Calculations on AgHg2InS4 (space group I-42m) (+3% uniaxial strain along [001], other dimensions held) with r²SCAN yield a calculated smallest direct gap of 0.239 eV. Calculations on monoclinic RuO4 (space group C2/c) (3 GPa) with HSE06+D3 yield a lowest zone-center optical phonon frequency (negative if imaginary) of 59.61 cm^-1. Calculations on orthorhombic B4PAsSb2 (space group Pmm2) (3 GPa) with PET-OMat-S (machine-learned potential) yield a κl,avg (300 K) of 149.5 W/(m K) and a mean κ_lat of the monoisotopic crystal at T = 300 K of 178.0 W/(m K). With r²SCAN, we obtain for trigonal CuAsS (space group P-3m1) (remark: without LO-TO splitting) a highest optical phonon frequency at Γ of 364 cm^-1. With r²SCAN+D3(BJ)-ATM, we obtain for Cs2TaOBrCl4 (space group I4mm) (remark: without LO-TO splitting) a highest optical phonon frequency at Γ of 927 cm^-1. Calculations on trigonal In2ZrBr6 (space group P-3m1) with rVV10 yield a C11 of 35.19 GPa, a C12 of 13.55 GPa, a C13 of 6.26 GPa, a C33 of 27.71 GPa and a C44 of -0.51 GPa. Calculations on cubic Ba2ScHfO6 (space group Fm-3m) with PET-OMAD-S (machine-learned potential) yield a compression modulus of 138 GPa. With PBEsol, we obtain for tetragonal EuC2 (space group I4/mmm) (remark: doubtful: the average over energy may be far from the value at the Fermi level itself, and can even change the other way) an average DOS within approximately ±0.2 eV of the Fermi level of 2.200 states/eV per atom, a ⟨vF⟩ of 0.702 10⁵ m/s and a spin polarization ratio near the Fermi energy of 94.32 %.